Simulation summary

one F atom replacing one O atom in a-InGaZnO4 at a reduced density of 5.24 g/cm³, site average by HSE06 (relaxed in HSE06) (remark: a learned potential made the glass; not checked against measurements; a lower hop is often missed; one hop doesn't show how mobile it is) -> lowest barrier to a single site-to-site hop of F, q = +1 1.28 eV